First-principles data

Task: estimate the DFT-LDA result for the Nb-Cr-Al compound Nb$_2$Cr$_3$Al [R$\bar{3}$m].
Answer: density of states within about 0.4 eV of the Fermi level 0.664 states/eV per atom

Q: What does SevenNet-0 (machine-learned potential) give for HgZnSeTe [P3m1]?
A: The volume is 30.1 Å³/atom.